Formula	Space group	Case	Functional	Result
CaNi2Pt	R-3m	-	DFT (PBE)	magnetization M 0.20 μB per atom
MnRhP	P-62m	-	r2SCAN meta-GGA	formation energy per atom -0.74 eV atom⁻¹
Ti4Nb3Ga	Im-3m	-	DFT (PBE)	formation energy per atom -0.07 eV atom⁻¹
ThP2	Pnma	-	r2SCAN meta-GGA	K_0 103 GPa
NaOsO3	Pnma	-	r²SCAN+rVV10	formation energy per atom -1.47 eV atom⁻¹
LiErO2	I4/mcm	-	r2SCAN meta-GGA	formation energy per atom -2.77 eV atom⁻¹
TeAtI	Fmm2	-	r²SCAN+rVV10	formation energy per atom 0.01 eV atom⁻¹
TlHgF3	Pnma	NSP calculation	r²SCAN+rVV10	formation energy per atom -1.75 eV atom⁻¹
Mg4TeSe3	P-6m2	-	r²SCAN+rVV10	formation energy per atom -1.33 eV atom⁻¹
ferrous iodide	Ibam	-	r²SCAN+rVV10	V/N 35.7 Å3/atom
Ca3Bi6Te2Cl8	R-3m	-	HSE06 hybrid DFT	theoretical direct band gap 1.81 eV
calcium carbonate	P21/m	-	HSE06 hybrid DFT	theoretical E_gap 6.34 eV